{"formula": "monoclinic platinum palladium nickel silicide (Pt2PdNiSi4)", "sg": "Pm", "xc": "SCAN", "remark": "doubtful: it includes the strain energy of another functional's geometry", "formation energy [eV per atom]": -0.69}